Simulation summary

Crystal	Symmetry	Case	Method	Remark	Result
gaseous PBr3	-	name: phosphorus tribromide	G0W0@ωB97X-D3(BJ)//ωB97X-D3(BJ)	-	ionization energy of occupied level 7, counted from the highest, degenerate levels grouped 19.2 eV
Bi on Ta's site in amorphous Ta4N	-	mean over sites	r²SCAN	not checked against measurements; a learned potential made the glass	E_sub with μ_Bi and μ_Ta set to the bulk elements 2.10 eV
reaction AlH(CH3)2* → AlH(CH3)* + CH3* on Al/Ni-terminated NiAl(110) precovered with 2.4 (Cp) per nm²	-	supercell area of 1.64 nm²	harmonic transition-state theory on rev-vdW-DF2	this method missed its lab check on clean surfaces' barriers; the search may have missed a lower arrangement of the layer; any barrier to entering the layer is left out	decadic logarithm of the reactive sticking coefficient at 300 °C in the absence of blocking by the layer 0.0
SiH2Cl2* → SiHCl2* + H* on Ru/Si-terminated CsCl-type RuSi(110) with 12.3 O/nm² preadsorbed	-	supercell area of 0.97 nm²	harmonic transition-state theory on optB88-vdW//rev-vdW-DF2	the same calculation in rev-vdW-DF2 missed its lab check on clean surfaces' barriers; the surface itself rearranges; it may split as it lands; the layer has a lower arrangement that the search missed; the search may have missed a lower arrangement of the layer; may include a further rebuilding of the surface; no saddle, and the path may rise further	200 °C forward rate constant, log10(k/s⁻¹) 5.1; 300 °C forward rate constant, log10(k/s⁻¹) 6.2; 400 °C forward rate constant, log10(k/s⁻¹) 7.0
amorphous In2O3 (a-In2O3)	-	O atom (bonded to 3 In at 2.06 to 2.14 Å) (the higher in coupling of 2 such), defect-free quenched configuration #6	HSE06 on r2SCAN geometries	such values missed their lab check; a learned potential made the glass	electric quadrupole coupling constant C_Q of the O-17 nucleus 5.48 MHz
Rh atom dissolved interstitially in amorphous As2Se3	-	q = 0 e, averaged over the simulation cells	r²SCAN	a learned potential made the glass	Bader atomic charge of Rh at the TS of the hop 0.14 e; M_tot (migration transition state) 1 μ_B; nearest-neighbor distance of Rh at the transition state of migration 2.38 Å; strain energy of the amorphous host at the migration saddle point 1.83 eV
[Ni(C2H8N2)3]2+ (solvent: water)	-	octahedral, triplet, ligand bound by 6 amine N; ligand, in any protonation state: ethylenediamine	ωB97M-V/SMD//B3LYP-D4 with no outer waters	-	HOMO eigenvalue -8.720 eV; LUMO eigenvalue (state may have diffuse character) 1.020 eV; implicit solvation energy -736.5 kJ/mol; dipole moment about the center of mass 0.02 D
amorphous Ga-Zn mixed oxide with a molar Ga-to-Zn ratio of 1:5	-	O atom (bonded to 4 Zn; 3.26 Å from the defect) at an O vacancy holding one H (charge +1; as H on metal; the missing O was bonded to 5 Zn; nearest metals Zn at 1.9 Å, Zn at 2.3 Å, Zn at 2.3 Å, Zn at 2.4 Å and Zn at 2.7 Å)	LAK on r2SCAN geometries	such values missed their lab check; a learned potential made the glass	electric quadrupole coupling constant C_Q of the O-17 nucleus 3.37 MHz
bare Si(100), with buckled dimers (p(2×2))	-	surface Si atom (bonded to 3 Si, and to I of the adsorbate; 0.4 Å below the adsorbate-free surface's top heavy atom; one of 3 alike) beside intact adsorbed TiI4, coverage 0.85 per nm²	r2SCAN ΔSCF on r2SCAN+rVV10 geometries	its lab check passed, but had no case like this; at best metastable, as a reacted form is lower; less sure, as electrons probably drifted into a level that the hole pulls down	Si 2p3/2 core-level binding energy (CLBE, from the surface's pre-adsorption vacuum level, aligned to one measured peak) 104.92 eV; EB(Si 2p3/2) − EB(substrate Si 2p3/2) 0.68 eV; core-hole screening contribution to the Si 2p3/2 BE shift relative to the substrate signal -0.07 eV
Pd_6 cluster adsorbed on Ti(0001)	-	most stable configuration found, no reaction with the surface	r2SCAN+rVV10	this method missed its lab check; a larger cell may hold a lower, longer shape; the slab's magnetism may be an artefact	dissociation energy for loss of one atom as an isolated adatom 0.42 eV; splitting energy into 4-atom + 2-atom adsorbed clusters 0.54 eV
gaseous SiMe(OH)2	-	name: dihydroxo(methyl)silicon	binary-encounter-Bethe (BEB) theory on G0W0 levels//ωB97X-D3(BJ)	not checked against measurements	total ionization cross section at an incident electron energy of 50 eV 9.56 Å²; total ionization cross section at an incident electron energy of 70 eV 10.3 Å²; total ionization cross section at an incident electron energy of 100 eV 10.1 Å²; total ionization cross section at an incident electron energy of 200 eV 8.19 Å²; total ionization cross section at an incident electron energy of 500 eV 4.89 Å²; total ionization cross section at an incident electron energy of 1000 eV 2.98 Å²
amorphous mixed oxide of indium, gallium and zinc in the atomic proportions 3:1:1	-	O atom (bonded to 2 In and 1 Ga at 1.85 to 2.21 Å), defect-free quenched configuration #7	r²SCAN	such values missed their lab check; a learned potential made the glass	electric quadrupole coupling constant C_Q of the O-17 nucleus 4.23 MHz; quadrupolar asymmetry 0.67
orthorhombic Ni2Si	#62	Ge diffusion by exchange with a vacancy, substitutional on the Ni site, paired with a Ni vacancy, b < a < c setting	optB86b-vdW on r2SCAN geometries	not checked against measurements	vacancy–solute binding energy, positive for attraction 0.30 eV
gaseous Al(OH)2	-	name: dihydroxoaluminium	G0W0@ωB97X-D3(BJ)//ωB97X-D3(BJ)	not checked against measurements	ionization energy of occupied level 1, counted from the highest, degenerate levels grouped 8.4 eV; ionization energy of occupied level 2, counted from the highest, degenerate levels grouped 12.0 eV; ionization energy of occupied level 3, counted from the highest, degenerate levels grouped 12.5 eV; ionization energy of occupied level 4, counted from the highest, degenerate levels grouped 12.9 eV; ionization energy of occupied level 5, counted from the highest, degenerate levels grouped 13.0 eV; ionization energy of occupied level 6, counted from the highest, degenerate levels grouped 13.6 eV
α-Al2O3	-	vacancy on the O sublattice next to a N-on-O substitution (VO–NO), spin state with total moment 0 μB for defect charge +3 and 1 μB for defect charge +2, metastable form of the defect at charge +3	HISS	a lower electronic state was found; such values missed their lab check	vertical luminescence energy for conduction-band electron capture, initial defect charge +3 3.31 eV; Franck-Condon photoionization energy for hole release from charge +3 6.14 eV
N2O adsorbed on Si0.5Ge0.5(100)-(2×1), with one Cl on each dimer atom	-	coverage 0.82 per nm², intact	HSE06-D3//r2SCAN+rVV10	not checked against measurements; one random arrangement of the alloy; at best metastable, as a reacted form is lower in r2SCAN+rVV10	adsorption energy, negative when adsorption is favourable -0.17 eV